Within DFT-LDA, Sn₂As₂Se₅ in P3̄m1 (applied [11̄00]–[0001] shear of +1.5%) is found to have a calculated band gap of 0.15 eV.
Within mTASK, LaYO2Te in I4mm (-1.6% biaxial strain in the (001) plane) is found to have a calculated band gap of 2.88 eV.
Within HSE06 hybrid DFT, TaNiGa in Cmcm (under biaxial strain of -1% in the (010) plane) is found to have a density of states within about 0.2 eV of the Fermi level of 0.254 states/eV per atom.
Ge7Si in P-4m2 (+2% uniaxial strain along [100], other dimensions held) was studied in DFT (PBEsol) (remark: without LO-TO splitting), where its highest zone-center phonon frequency equals 377 cm-1.
C2H6Hg in P21/c was studied in HSE06+D3, where its volume equals 11.2 Å³/atom.
CoPt₃Al₁₂ in P4/mmm (under biaxial strain of -0.75% in the (001) plane) was studied in HSE06 hybrid DFT, where its calculated band gap equals 0.00 eV.
BaFeSeO6 in P312 was studied in HSE06 hybrid DFT, where its volume equals 13.4 Å³/atom.
HfTi2Zn2Al2 in Cm (Cm order with 50% unlike pairs) was studied in HSE06 hybrid DFT, where its density of states within about 0.4 eV of the Fermi level equals 0.543 states/eV per atom.
Within r2SCAN meta-GGA, TiV₃In₂Ge₂ in P3m1 is found to have a volume of 17.7 Å³/atom.
Within EAM (force field), NiCuAl₄ in P3m1 (remark: doubtful: it relaxed to a cell whose proportions differ from the given one's by over 8%) is found to have an elastic constant C44 of 30.70 GPa, a Poisson's ratio (Hill average) of 0.332, a longitudinal speed of sound in a polycrystal of 5.538 km/s, a transverse speed of sound in a polycrystal of 2.777 km/s and an elastic Debye temperature of 375.7 K.
Within r2SCAN meta-GGA, RbCN in R3m is found to have a calculated band gap of 5.41 eV.
Within r2SCAN meta-GGA, Nb₂Ir₃Co₃ in P6̄m2 is found to have a net magnetic moment of 0.40 μB/atom.
Na₂Se₅ in C2/m was studied in r2SCAN+D3(BJ), where its volume equals 24.4 Å³/atom.
C₂₂H₁₈O₂ in P1̄ (under 0.5 GPa pressure) was studied in rVV10 (remark: doubtful), where its hole mass (harmonic mean over directions) equals 3.732 m_e.
Within r2SCAN meta-GGA, AlB2-type TaB₂ in P6/mmm is found to have a reflectance at 589 nm of 69.28 %, a refractive index at 589 nm of 2.089, an extinction coefficient at 589 nm of 4.202, a refractive index at 193 nm of 2.210 and an extinction coefficient at 193 nm of 2.047.
Li₂N₂C₂SO in Pm was studied in r2SCAN+D3(BJ), where its volume equals 14.5 Å³/atom.
Within DFT (PBEsol), AgSnSb in P3m1 (under biaxial strain of +0.5% in the (0001) plane) is found to have a calculated band gap of 0.00 eV.
Within AM05, ordered Cd₀.₅Zn₀.₅Se₀.₂₅Te₀.₇₅ in P4̄m2 (remark: doubtful: it includes the strain energy of another functional's geometry) is found to have a formation energy of -0.35 eV/atom.
Within DFT-LDA, MnNiSi in P63/mmc is found to have a volume of 10.7 Å³/atom.
KMgCuSe₂ in P2/c was studied in HSE06 hybrid DFT, where its calculated smallest direct gap equals 3.407 eV.
Within r2SCAN meta-GGA, RhNi₄ in I4/mmm (under biaxial strain of -2% in the (001) plane) is found to have a volume of 11.1 Å³/atom.
MnIr₂Ge in Fm3̄m (same cell size and shape as ZnIr₂Ge) was studied in r2SCAN meta-GGA, where its net magnetic moment equals 1.25 μB/atom.
Ag₃Zn₆Ga₂BO₁₂ in I222 (under biaxial strain of +0.75% in the (010) plane) was studied in SOGGA11, where its volume equals 12.3 Å³/atom.
Within r2SCAN+D3(BJ)-ATM, C₈H₆N₂O₂Se₄ in P1̄ (same cell size and shape as C₈H₆N₂O₂S₄) is found to have a calculated band gap of 0.71 eV.